DFT results

Q: What does GW (G0W0@r2SCAN) give for BaCdS2 (R-3m)?
A: The theoretical smallest direct gap is 4.378 eV.

Q: What does revM06 give for trigonal Hg5MgS2Te4 (P3m1) (at 6 GPa)?
A: The cell volume per atom is 29 Å3/atom.

Task: estimate the PBEsol result for orthorhombic Nb2Hf2CN3 (Pmmm).
Answer: ρ(300 K) 22 micro-ohm cm

Q: What does GFN1-xTB (tight binding) give for In3BP4 (Pmm2)?
A: The minimum optical phonon frequency ω_min at the Γ point (imaginary modes negative) is 39.45 cm-1.

Task: estimate the PBEsol+DMFT result for orthorhombic NiPtMo2 (Pmm2).
Answer: maximum long-time d-shell magnetic moment in the paramagnetic phase 0.113 μB, max. instantaneous d moment 1.762 μB and mass enhancement m*/m 1.240

Q: What does LDA give for rhombohedral ScInO3 (R32)?
A: The CBM effective mass is 0.35 m₀.

Q: What does MN12-SX give for monoclinic TaNaCs2TeSe3 (Cm)?
A: The theoretical bandgap energy is 2.4 eV.

Task: estimate the LDA result for orthorhombic CuLi4NF2 (Immm).
Answer: harmonic mean of the directional hole effective masses 0.891 m₀

Q: What does PBEsol give for rhombohedral Zn5Cd2S7 (R3m)?
A: The ε_s is 9.

Task: estimate the r²SCAN result for rhombohedral Tl2LaKI6 (R3).
Answer: minimum optical phonon frequency ω_min at the Γ point (imaginary modes negative) 22.79 cm-1

Task: estimate the PET-MAD-S 1.6 (machine-learned potential) result for rhombohedral AuSr2N (R3m).
Answer: minimum optical phonon frequency ω_min at the Γ point (imaginary modes negative) 66.92 cm-1

Task: estimate the HISS+SOC result for rhombohedral Ge4STe3 (R-3m).
Answer: theoretical smallest direct gap 0.369 eV

Experimentally, unstrained CdGeAs2 (chalcopyrite, I-42d) has a band gap of 0.54 eV.
Q: What does B1WC give for chalcopyrite CdGeAs2 (I-42d) (+1.2% shear strain between [001] and [110])?
A: The theoretical smallest direct gap is 0.405 eV.

Task: estimate the SCAN result for In4P2NSb (Pmm2) (remark: doubtful: it includes the strain energy of another functional's geometry).
Answer: enthalpy of formation -0.1 eV/atom

Task: estimate the PET-OMat-S (machine-learned potential) result for cubic AuCa2P (Fm-3m).
Answer: longitudinal wave speed c_L in a polycrystal 3.970 km s⁻¹, transverse elastic wave velocity in the polycrystal 2.174 km s⁻¹ and Debye temperature from elastic wave velocities 253.3 K

Task: estimate the LDA result for tetragonal Zn2FeZr3 (P4/mmm).
Answer: cell volume per atom 16 Å3/atom